Simulation summary

Calculations on the reaction BuCCH → C6H9* + H* (by C-H scission, opening one of the surface's Si-N bonds; BuCCH = 1-hexyne) on a-Si₃N₄ slab terminated by NH₂ (4.3 nm⁻²) and NH (4.3 nm⁻²) (1.16 nm² supercell) with r2SCAN+rVV10 (remark: one patch of a glass that a learned potential made; the slab has a lower form) yield a dTS(H–N) of the bond formed in the reaction of 1.02 Å, a dTS(C–Si) of the bond formed in the reaction of 2.63 Å, a dTS(C–H) of the bond cleaved in the reaction of 2.02 Å, a dTS(N–Si) of the bond cleaved in the reaction of 1.90 Å, a lower bound for the imaginary normal-mode frequency of the first-order saddle point of 154 1/cm and a zero-point energy of the transition state less that of the separated reactants of 0.06 eV.

Calculations on the reaction O-Mo(NtBu)2(NMe2)* + H2O → O-Mo(NtBu)(NHtBu)(NMe2)(OH)* (addition across a double bond; following O-H* + Mo(NtBu)2(NMe2)2 → O-Mo(NtBu)2(NMe2)* + HNMe2; the grafted Mo is bonded to one O of the surface) on α-cristobalite SiO2(101) with 4.9 single silanols per nm² (1.63 nm² cell) with r2SCAN+rVV10 yield a d(H–N) at the TS (bond formed) of 1.24 Å, a d(Mo–O) at the TS (bond formed) of 2.32 Å, a d(O–H) at the TS (bond cleaved) of 1.27 Å and a lower bound on the size of the imaginary frequency along the reaction coordinate at the TS of 1239 1/cm.